Calculated properties

With r²SCAN, we obtain for scandium orthoaluminate (R32, rhombohedral) a lowest Γ-point phonon frequency excluding acoustic modes (imaginary reported as negative) of 212.0 cm-1.
With GGA-PBEsol, we obtain for ZrFe6Si6 (Cmmm, orthorhombic) an electronic density of states near the Fermi level (within about 0.4 eV) of 1.142 states/eV per atom and a largest on-site spin moment of 1.273 Bohr magnetons.
Calculations on Ti6Ni16Si7 (Fm-3m, cubic) with GGA-PBE yield an average volume per atom of 12 Å³/atom.
With LDA+U, we obtain for KLaTi2O6 (Fm-3m, cubic) (on the lattice of KLaHf2O6) (remark: doubtful) an average electron effective mass of 0.72 m_e.